Calculated properties

formula; symmetry; method; result
Al6CaY; #25; r²SCAN; "per-atom electron population of the occupied Y(4d) states 2.4; occupied Y 4d band centre relative to EF -1.89 eV; per-atom electron population of the occupied Al(3p) states 2.2; occupied Al 3p band centre relative to EF -3.27 eV"
Ba8N2Pt; #15; r²SCAN+rVV10; number of electrons per f.u. not assigned to any atom 0.26
La2Pt3ScSn4; #115; r²SCAN; resistivity–mean free path product along the worst axis 82.9 ×10⁻¹⁶ Ω m²
La2Rh4GeAs3; P-4m2; r²SCAN; ΔEf -1.04 eV/atom